Computed values

## monoclinic Al2Ga2SbAs3 (Cm, No. 8), biaxially strained by +2.25% in the (010) plane, cell otherwise fixed
MACE-MPA-0 (machine-learned potential) results
ΔE vs. the undeformed cell: 11.09 meV/atom
average in-plane stress (tensile positive): 3.000 GPa